r2SCAN on HSE06 geometries gives a pair made of substitutional vanadium on the Si site and substitutional B on the C site in 4H-silicon carbide [P6$_3$mc] (4H host, -1 charge state, spin-1/2 center at quasi-cubic C and Si sites, symmetry close to Cs) (remark: a mean over unlike nuclei or directions; sensitive to the k-mesh) a total spin population on the B atoms of -0.03 electrons, a total spin population on the C atoms of -0.01 electrons, a total spin population on the Si atoms of 0.09 electrons and a total spin population on the V atoms of 0.95 electrons.

PBEsol on HSE06 geometries gives S on N's site next to a vacancy of B in BN [F-43m] (charge +1, spin 1/2, about Cs symmetry) (remark: may be spin-contaminated) a total spin population on the B atoms of 0.07 electrons, a total spin population on the N atoms of 0.89 electrons and a total spin population on the S atoms of 0.05 electrons.

HSE06 predicts that B on Ga's site next to Be on Ga's site in wurtzite GaN [P63mc] (charge 0, spin 1/2, about Cs symmetry) has a total spin population on the B atoms of -0.01 electrons, a total spin population on the Be atoms of 0.01 electrons, a total spin population on the Ga atoms of -0.01 electrons and a total spin population on the N atoms of 1.01 electrons.